| compound | system | functional | remark | result |
|---|---|---|---|---|
| zinc-doped wurtzite BeO (33.3% of cation sites) | stress-free, one quasi-random Be32Zn16O48 cell, uniform polarization reversal through the layered hexagonal structure | r2SCAN+rVV10 | - | spontaneous polarization Ps (half the switched charge along c) 108.9 μC cm⁻²; mean displacement of the anion sublattice relative to the cation sublattice 1.136 Å; average effective charge carried by an anion during switching -1.98 e |
| wurtzite AlN doped with O (6.25% of anion sites), charge-compensated by cation vacancies (2.08% of cation sites) | (0001) film at -1% biaxial strain, Al47N45O3 cell, uniform polarization reversal through the layered hexagonal structure | r2SCAN+rVV10 | - | spontaneous polarization Ps (half the switched charge along c) 135.6 μC cm⁻²; mean displacement of the anion sublattice relative to the cation sublattice 1.203 Å; average effective charge carried by an anion during switching -2.87 e |
| yttrium-doped wurtzite AlN (33.3% of cation sites) | (0001) film at 0% biaxial strain, one quasi-random Al32Y16N48 cell, uniform polarization reversal through the layered hexagonal structure | GGA-PBEsol | - | spontaneous polarization Ps (half the switched charge along c) 104.3 μC cm⁻² |
| wurtzite ZnO with Y on 12.5% of the cation sites and compensating vacancies on 6.25% of the cation sites | stress-free, one quasi-random Zn39Y6O48 cell, uniform polarization reversal through the layered hexagonal structure | r²SCAN | includes an atom's hop to another site | spontaneous polarization Ps (half the switched charge along c) 87.1 μC cm⁻² |
| wurtzite AlN with 12.5% Ga and 12.5% Y on the cation sublattice | stress-free, one quasi-random Al36Ga6Y6N48 cell, uniform polarization reversal through the layered hexagonal structure | LDA | - | spontaneous polarization Ps (half the switched charge along c) 126.1 μC cm⁻² |
| Hf₀.₅Zr₀.₅O₂, polar orthorhombic phase (Pca21) | (101) film at +3% biaxial strain, one quasi-random Hf16Zr16O64 cell, uniform polarization reversal through the tetragonal structure | r²SCAN | not checked against measurements; the tetragonal structure is distorted | spontaneous polarization Ps (half the switched charge along c) 38.5 μC cm⁻² |